r²SCAN gives AgInBi (Immm, orthorhombic) a DOS within ~0.2 eV of EF of 0.406 states/eV per atom.
r2SCAN+SOC predicts that La2AlSi(0 1 0) surface (Amm2, orthorhombic) (4.5 Å thick film) (remark: doubtful) has a DOS within ~0.2 eV of EF of 1.118 states/eV per atom.
BEEF-vdW gives YHf5N6(0 1 0) surface (C2/m, monoclinic) (14.5 Å thick film) (remark: doubtful) a DOS within ~0.2 eV of EF of 0.380 states/eV per atom.
HSE03 gives Mg2Pd3Sn (P-3m1, trigonal) a DOS within ~0.2 eV of EF of 0.296 states/eV per atom.
HSEsol gives Ti2MoAu (P4/mmm) a DOS within ~0.2 eV of EF of 0.626 states/eV per atom and a mean carrier speed at the Fermi energy of 3.983 10⁵ m/s.
r²SCAN predicts that Ca2Pd2Bi(1 0 0) surface (P4/mbm, tetragonal) (7.8 Å thick film) (remark: doubtful) has a DOS within ~0.2 eV of EF of 0.309 states/eV per atom.
r2SCAN+SOC predicts that the (100) surface of Sr4Au2N (I4/mmm) (7.6 Å film) has a DOS within ~0.2 eV of EF of 0.571 states/eV per atom.
r²SCAN gives the (001) surface of Ir2In5 (C2/c) (3.8 Å film) a DOS within ~0.2 eV of EF of 0.572 states/eV per atom.
HSE06 predicts that BaSr4Ca (P4/mmm) has a DOS within ~0.2 eV of EF of 1.039 states/eV per atom.
LDA gives Ni2CuSn4 (R-3m, rhombohedral) a DOS within ~0.2 eV of EF of 0.345 states/eV per atom.
HSE06+D3(BJ) gives Hf2TiSe2Te4 (C2/m, monoclinic) a DOS within ~0.2 eV of EF of 0.140 states/eV per atom.
GGA-PBEsol predicts that WCrB2 (I4_1md, tetragonal) has a DOS within ~0.2 eV of EF of 0.463 states/eV per atom.